Simulation summary

TaW3O9F3 (space group R3m), no spin / r2SCAN / volume 14.5 Å³ per atom
Bi3FeMo2O12 (space group C2/c) / r2SCAN+U / volume 13.8 Å³ per atom